First-principles data

hydroxylated α-cristobalite SiO$_2$(101) (single silanols, 4.9 OH/nm²), reaction O-W(NtBu)2(NMe2)* + H2O → O-W(NtBu)(NHtBu)(NMe2)(OH)* (addition across a double bond; following O-H* + W(NtBu)2(NMe2)2 → O-W(NtBu)2(NMe2)* + HNMe2; the grafted W is bonded to one O of the surface), 1.63 nm² cell / r2SCAN+rVV10 / change in the supercell's outward dipole moment upon forming the adsorbed products from the surface before the step 0.03 e Å